Computed values

r2SCAN+rVV10 predicts that melt-quenched amorphous Ge0.17Si0.44Te0.39 (remark: a learned potential made the glass) has a ρ of 4.310 g/cm3, an E of 40.0 GPa, an average coordination number of 3.21, an average bond distance of 2.497 Å and a ΔE_form of 0.0870 eV/atom.

r2SCAN+rVV10 gives melt-quenched amorphous In0.66Ge0.19Ga0.15O1.595 (remark: a learned potential made the glass) a ρ of 6.301 g/cm3, an E of 107 GPa, an average cation CN of 5.32, an average bond distance of 2.067 Å and a ΔE_form of -1.82 eV/atom.

r2SCAN+rVV10 gives melt-quenched amorphous Si0.56Al0.25Zr0.19O1.875 (remark: a learned potential made the glass) a ρ of 3.013 g/cm3, an E of 87.2 GPa, an average cation CN of 4.43, an average bond distance of 1.790 Å and a ΔE_form of -3.12 eV/atom.

r2SCAN+rVV10 predicts that amorphous Zr68Hf17Si15 oxide (remark: a learned potential made the glass) has a ρ of 5.590 g/cm3, an E of 126 GPa, an average cation CN of 6.02, an average bond distance of 2.078 Å and a ΔE_form of -3.55 eV/atom.

r2SCAN+rVV10 gives amorphous As45Ge18Te37 (remark: a learned potential made the glass) a ρ of 5.178 g/cm3, an E of 23.5 GPa, an average coordination number of 2.82, an average bond distance of 2.573 Å and a ΔE_form of 0.0934 eV/atom.

r2SCAN+rVV10 predicts that melt-quenched amorphous 64.3HfO2·14.9Ta2O5·16.7SiO2·4.2Y2O3 (remark: a learned potential made the glass) has a ρ of 7.751 g/cm3, an E of 118 GPa, an average cation CN of 5.85, an average bond distance of 2.044 Å and a ΔE_form of -3.43 eV/atom.

r2SCAN+rVV10 predicts that melt-quenched amorphous Ta0.38Te0.62O2.19 (remark: a learned potential made the glass) has a ρ of 6.317 g/cm3, an E of 63.9 GPa, an average cation CN of 4.68, an average bond distance of 1.961 Å and a ΔE_form of -1.90 eV/atom.

r2SCAN+rVV10 predicts that melt-quenched amorphous Sn0.07Ge0.3Te0.63 (remark: a learned potential made the glass) has a ρ of 5.546 g/cm3, an E of 24.7 GPa, an average coordination number of 2.79, an average bond distance of 2.752 Å and a ΔE_form of 0.0200 eV/atom.

r2SCAN+rVV10 predicts that melt-quenched amorphous As0.27Se0.42S0.31 (remark: a learned potential made the glass) has a ρ of 3.702 g/cm3, an E of 14.1 GPa, an average coordination number of 2.27, an average bond distance of 2.327 Å and a ΔE_form of 0.00348 eV/atom.

r2SCAN+rVV10 predicts that melt-quenched amorphous Sn0.15Ge0.21Te0.53S0.11 (remark: a learned potential made the glass) has a ρ of 5.405 g/cm3, an E of 24.6 GPa, an average coordination number of 2.82, an average bond distance of 2.732 Å and a ΔE_form of -0.0635 eV/atom.

DFT (r2SCAN) predicts that a-Co0.61Nb0.2Ta0.19 (remark: a learned potential made the glass) has a ρ of 10.95 g/cm3, an average coordination number of 12.4, an average bond distance of 2.685 Å and a ΔE_form of 0.0403 eV/atom.

r2SCAN+rVV10 gives melt-quenched amorphous Ga0.28Ge0.16Te0.56 (remark: a learned potential made the glass) a ρ of 5.364 g/cm3, an E of 30.8 GPa, an average coordination number of 3.13, an average bond distance of 2.666 Å and a ΔE_form of -0.178 eV/atom.

DFT (r2SCAN) gives a-Ni–Ta (75 at.% Ni and 25 at.% Ta) (remark: a learned potential made the glass) a ρ of 12.01 g/cm3, an average coordination number of 12.1, an average bond distance of 2.584 Å and a ΔE_form of -0.141 eV/atom.

a learned potential predicts that melt-quenched amorphous Ga0.09Ge0.1As0.21Te0.6 has a ρ of 5.252 g/cm3, a number density n of 29.89 atoms/nm³ and an average coordination number of 2.719.

r2SCAN+rVV10 gives melt-quenched amorphous Al0.51La0.34Ta0.15O1.65 (remark: a learned potential made the glass) a ρ of 5.289 g/cm3, an E of 95.1 GPa, an average cation CN of 5.43, an average bond distance of 2.134 Å and a ΔE_form of -3.40 eV/atom.

r2SCAN+rVV10 gives melt-quenched amorphous Hf0.27Ta0.27Ti0.24La0.22O2.025 (remark: a learned potential made the glass) a ρ of 7.121 g/cm3, an E of 117 GPa, an average cation CN of 6.24, an average bond distance of 2.142 Å and a ΔE_form of -3.48 eV/atom.

DFT (r2SCAN) predicts that a-Co0.75Nb0.19B0.06 (remark: a learned potential made the glass) has a ρ of 8.757 g/cm3, an average coordination number of 12.3, an average bond distance of 2.557 Å and a ΔE_form of 0.0674 eV/atom.

r2SCAN+rVV10 gives amorphous Sb23Se55Te22 (remark: a learned potential made the glass) a ρ of 5.280 g/cm3, an E of 19.5 GPa, an average bond distance of 2.647 Å and a ΔE_form of -0.0593 eV/atom.

r2SCAN+rVV10 gives melt-quenched amorphous Hf0.58Ta0.3Si0.12O2.15 (remark: a learned potential made the glass) a ρ of 7.922 g/cm3, an E of 117 GPa, an average cation CN of 5.83, an average bond distance of 2.024 Å and a ΔE_form of -3.39 eV/atom.

r2SCAN+rVV10 predicts that melt-quenched amorphous Hf0.58Zr0.42Ox (remark: a learned potential made the glass) has a ρ of 7.750 g/cm3, an E of 144 GPa, an average cation CN of 6.50, an average bond distance of 2.119 Å and a ΔE_form of -3.70 eV/atom.

r2SCAN+rVV10 predicts that melt-quenched amorphous Ga0.36In0.32Zn0.22Hf0.1O1.44 (remark: a learned potential made the glass) has a ρ of 6.369 g/cm3, an E of 112 GPa, an average cation CN of 4.99, an average bond distance of 2.032 Å and a ΔE_form of -2.05 eV/atom.

r2SCAN+rVV10 predicts that melt-quenched amorphous In0.2Ge0.16Te0.64 (remark: a learned potential made the glass) has a ρ of 5.633 g/cm3, an E of 24.0 GPa, an average coordination number of 3.03, an average bond distance of 2.802 Å and a ΔE_form of -0.131 eV/atom.

r2SCAN+rVV10 predicts that melt-quenched amorphous hafnium lanthanum oxynitride (La/(Hf+La) = 0.38, N/(N+O) = 0.47) (remark: a learned potential made the glass) has a ρ of 8.225 g/cm3, an E of 104 GPa, an average cation CN of 5.73, an average bond distance of 2.279 Å and a ΔE_form of -2.72 eV/atom.

r2SCAN+rVV10 predicts that melt-quenched amorphous Ge0.24As0.12Te0.64 (remark: a learned potential made the glass) has a ρ of 5.364 g/cm3, an E of 20.3 GPa, an average coordination number of 2.67, an average bond distance of 2.657 Å and a ΔE_form of 0.0716 eV/atom.

r2SCAN+rVV10 gives melt-quenched amorphous Ge–Te (50 at.% Ge and 50 at.% Te) (remark: a learned potential made the glass) a ρ of 5.531 g/cm3, an E of 29.5 GPa and a ΔE_form of 0.0656 eV/atom.

r2SCAN+rVV10 predicts that melt-quenched amorphous Zn0.4In0.36Al0.24O1.3 (remark: a learned potential made the glass) has a ρ of 5.492 g/cm3, an E of 102 GPa, an average cation CN of 4.68, an average bond distance of 2.009 Å and a ΔE_form of -2.05 eV/atom.

r2SCAN+rVV10 gives melt-quenched amorphous Hf0.63Si0.3Mg0.07O1.93 (remark: a learned potential made the glass) a ρ of 6.905 g/cm3, an E of 119 GPa, an average cation CN of 5.44, an average bond distance of 1.990 Å and a ΔE_form of -3.44 eV/atom.

r2SCAN+rVV10 gives amorphous In30Sn29Al24Ge17 oxide (remark: a learned potential made the glass) a ρ of 5.635 g/cm3, an E of 120 GPa, an average cation CN of 5.31, an average bond distance of 2.003 Å and a ΔE_form of -2.08 eV/atom.

r2SCAN+rVV10 predicts that melt-quenched amorphous Al0.34Sn0.32In0.2Ga0.14O1.66 (remark: a learned potential made the glass) has a ρ of 5.421 g/cm3, an E of 127 GPa, an average cation CN of 5.20, an average bond distance of 1.980 Å and a ΔE_form of -2.24 eV/atom.

r2SCAN+rVV10 gives amorphous Ca40Al37Si23 oxide (remark: a learned potential made the glass) a ρ of 2.915 g/cm3, an E of 86.5 GPa, an average cation CN of 4.97, an average bond distance of 2.068 Å and a ΔE_form of -3.24 eV/atom.

r2SCAN+rVV10 predicts that amorphous Al80Si14Zr6 oxide (remark: a learned potential made the glass) has a ρ of 3.251 g/cm3, an E of 143 GPa, an average cation CN of 4.64, an average bond distance of 1.818 Å and a ΔE_form of -3.20 eV/atom.

r2SCAN+rVV10 predicts that melt-quenched amorphous Ge0.18Sb0.31Se0.51 (remark: a learned potential made the glass) has a ρ of 5.102 g/cm3, an E of 23.1 GPa, an average coordination number of 2.75, an average bond distance of 2.586 Å and a ΔE_form of -0.137 eV/atom.